Computed values

Within r2SCAN+rVV10, Y6MnBi2 (P-62m) is found to have a net spin moment of 0.15 Bohr magnetons per atom. Within r2SCAN, NiO2 (Pa-3) is found to have a net spin moment of 0.00 Bohr magnetons per atom. Within r2SCAN, Mg2HfS4 (Pnma) is found to have a net spin moment of 0.00 Bohr magnetons per atom. Ag16InGa7B8Se32 (I-4) was studied in HSE06, where its net spin moment equals 0.00 Bohr magnetons per atom.